DFT results

Q: What does r2SCAN give for GaSbO₄ (C2/m)?
A: The electron effective mass is 0.25 electron masses.

Q: What does rev-vdW-DF2 give for InGa₇Se₇S (P3m1) (P = 4.5 GPa) (remark: doubtful)?
A: The electron effective mass is 0.32 electron masses.